Simulation summary

Compound & Symmetry & Method & Average distance from the Zr site to its 7 nearest neighbors [Å] \\
\hline
ZrTi3Si4 & Pm & GGA-PBEsol & 2.696 \\
ZrHfS$_4$ & Pc & GGA-PBEsol & 2.603 \\
Zr$_2$Hf$_2$Si$_3$Ge & Pm & GGA-PBEsol & 2.771 \\
ZrW$_2$HfSi$_4$ & Pm & r²SCAN & 2.737 \\